DFT results

With scalar-relativistic r2SCAN, we obtain for an isolated system of one neutral calcium atom and one neutral gold atom (lowest electronic state found, unrestricted calculation) an expectation value of S² (1.3 Å apart) of 0.76, an expectation value of S² (1.4 Å apart) of 0.76, an expectation value of S² (1.5 Å apart) of 0.76, an expectation value of S² (1.6 Å apart) of 0.75, an expectation value of S² (1.8 Å apart) of 0.75 and an expectation value of S² (2 Å apart) of 0.75. With scalar-relativistic r2SCAN, we obtain for an isolated system of one neutral titanium atom and one neutral iridium atom (lowest electronic state found, unrestricted calculation) an expectation value of S² (0.3 Å apart) of 8.76, an expectation value of S² (0.35 Å apart) of 0.75, an expectation value of S² (0.4 Å apart) of 0.76, an expectation value of S² (0.45 Å apart) of 3.76, an expectation value of S² (0.5 Å apart) of 3.76 and an expectation value of S² (0.6 Å apart) of 3.76.